Calculated properties

Mg2CaCl6 in C2/m, two-dimensional (2D) nanosheet, 2-layer-thick film by DFT-HSE06 -> electron affinity (EA) 2.16 eV
K3LiGe4 in Pnma, point defect Sr_{K} (16-fold site), 1 out of 12 by DFT-PBEsol -> ΔE_sub 0.12 eV
Sn2Si3C4Ge in P3m1, point defect N_{C} (next to 3 Si and 1 Sn), 1 out of 16 by PBE+D3 -> density of states N(E) averaged over approximately EF ± 0.4 eV 0.123 states/eV per atom
Sc3AlN4 in Pm-3m, point defect V_{N}^{0} (next to 6 Sc), 32-atom supercell by DFT-PBEsol -> average outward relaxation of the first-neighbor shell around the defect 0.057 Å, largest atomic shift in the host crystal 0.057 Å
hcp Rh in P63/mmc, (0001) slab, film 17.5 angstroms in thickness by MEAM (force field) -> E_surf 2.53 J m⁻²
PtPdGeSi in Pmn21, (100) surface, 7.2 Å film by DFT-r2SCAN -> mean nearest-neighbour (NN) spacing 2.401 Å, separation of the film's two opposite outermost atomic planes 5.497 Å, shortest interatomic distance d_min 2.327 Å
AlInGa6P2As6 in Cm by DFT (LDA) -> calculated energy band gap 0.58 eV
FeCoO2 in P4/mmm, (110) slab, film 4.2 angstroms in thickness by revPBE (remark: not the ground state; doubtful: it includes the strain energy of another functional's geometry) -> E_surf 0.31 J m⁻²